Calculated properties

r²SCAN+rVV10 with HSE06 band edges gives Pnma SrIn2O4(001) on Fd-3m Si(110), fit 3 a valence-band edge of the film above that of the substrate of -3.23 eV and a conduction-band edge of the film above that of the substrate of -0.859 eV.
HSE06+SOC gives the germanium/Ge0.96875Si0.03125 heterojunction on a (001) Si0.25Ge0.75 substrate a conduction-band edge of the second layer above that of the first layer of 0.00588 eV, a valence-band edge of the first layer above that of the second layer of 0.0295 eV, a calculated band gap of the first layer of 0.704 eV and a calculated band gap of the second layer of 0.739 eV.
r²SCAN+rVV10 gives a bcc chromium(111)/trigonal CaZn2P2(0001) stack a minimum atom–atom distance between film and substrate of 2.52 angstrom and an interfacial dipole energy of -0.156 eV.
r²SCAN+rVV10 predicts that the yttrium oxybromide/bismuth oxyiodide vdW heterojunction has an interfacial binding energy (E_b) of 10.5 meV/Å², an interlayer separation of 3.69 angstrom and an interface dipole potential step of 0.0509 eV.
r²SCAN gives a-SiO2 covered by Ni3Ta (remark: a learned potential made the glass) an effective metal work function of 4.32 eV, a vacuum WF of the gate electrode with the dielectric removed of 4.47 eV and a work of separation with slabs frozen at the interface geometry of 0.911 J/m^2.
r²SCAN+rVV10 gives a hexagonal tungsten disulfide (0001)/cubic indium arsenide (110) stack, coincidence cell 2 an interfacial work of separation of 0.238 J/m^2, a minimum atom–atom distance between film and substrate of 3.16 angstrom and an interfacial dipole energy of 0.0279 eV.
r²SCAN gives orthorhombic Sr3PtSn3 in No. 44 a bulk modulus of 41 GPa.
HSE06+SOC gives GaN/Al0.1875Ga0.8125N on GaN(0001) (remark: this method failed a lab check: barrier for holes) a valence-band edge of the first layer above that of the second layer of 0.148 eV.
r²SCAN predicts that an a-Al0.6Si0.4O1.7/gallium nitride gate stack (remark: a learned potential made the glass) has a gate dielectric density of 2.42 g cm⁻³ and a high-frequency dielectric constant of the insulator of 2.31.
r²SCAN+rVV10 gives P63/mcm Zr5Al3C(10-10) on Pm-3m SrTiO3(100) (remark: this method failed a lab check: work of separation) an interfacial work of separation of 2.14 J/m^2.
r²SCAN+rVV10 predicts that Fm-3m Pt(111) on P63/mmc AuSn(0001) has a minimum atom–atom distance between film and substrate of 2.51 angstrom.
r²SCAN+rVV10 with HSE06 band edges predicts that tetragonal magnesium fluoride (110) deposited on rhombohedral nickel bromide (0001), coincidence cell 2 has a valence-band edge of the film above that of the substrate of -3.96 eV and a conduction-band edge of the film above that of the substrate of 2.39 eV.
r²SCAN+rVV10 predicts that orthorhombic Ti5Si2Sb2 in No. 64 has a V/N of 17 Å³ per atom.
HSE06+SOC predicts that the cadmium selenide/Cd0.5Hg0.5Se heterojunction on a (001) CdSe substrate has a conduction-band edge of the second layer above that of the first layer of -0.585 eV, a valence-band edge of the first layer above that of the second layer of -0.290 eV, a calculated band gap of the first layer of 1.39 eV and a calculated band gap of the second layer of 0.513 eV.
r²SCAN predicts that cubic Rh2ZnSi in No. 225 has a net magnetic moment μ of 0.0 Bohr magnetons per atom.
r²SCAN+rVV10 gives a cubic beryllium selenide (110)/titanium dioxide (110) (P4_2/mnm) stack an interfacial work of separation of 0.205 J/m^2, a minimum atom–atom distance between film and substrate of 1.52 angstrom and an interfacial dipole energy of -0.423 eV.
HSE06 with r²SCAN's spin-orbit shift gives the bismuth oxychloride/WSSe vdW heterojunction a calculated band gap of the bottom layer of 1.90 eV and a calculated band gap of the top layer of 3.51 eV.
r²SCAN+rVV10 predicts that zirconium disulfide monolayer in contact with lead(100) has an unrelaxed interfacial cleavage energy of 0.479 J/m^2, an interface distance d of 2.97 angstrom, a work function Φ of the contact of 3.99 eV and a change in vacuum level upon adsorption of the 2D material of 1.28 eV.
r²SCAN+rVV10 gives an orthorhombic Na2PtO2(010)/cubic barium stannate (100) stack an interfacial work of separation of 1.28 J/m^2, a minimum atom–atom distance between film and substrate of 2.21 angstrom and an interfacial dipole energy of -0.398 eV.
a dielectric-dependent hybrid+SOC predicts that the Sr0.5Pb0.5Ti0.75Ge0.25O3/lanthanum aluminate heterojunction on a (001) Sr0.5Pb0.5Ti0.75Ge0.25O3 substrate (remark: this method failed a lab check: barrier for electrons) has a conduction-band edge of the second layer above that of the first layer of 1.69 eV.
r²SCAN+rVV10 predicts that a cubic zinc selenide (100)/antiferroelectric lead zirconate (001) stack, coincidence cell 2 has an interfacial work of separation of 1.09 J/m^2, a minimum atom–atom distance between film and substrate of 1.92 angstrom and an interfacial dipole energy of 0.872 eV.
r²SCAN gives orthorhombic CaRhIn4 in No. 51 an enthalpy of formation of -0.5 eV atom⁻¹.
r²SCAN gives pyrochlore Ca2Nb2O7(311) surface an E_surf of 1.5 J/m^2.
r²SCAN+rVV10 gives a bixbyite lutetium oxide (110)/orthorhombic gadolinium aluminate (100) stack an interfacial work of separation of 2.03 J/m^2, a minimum atom–atom distance between film and substrate of 2.12 angstrom and an interfacial dipole energy of -1.01 eV.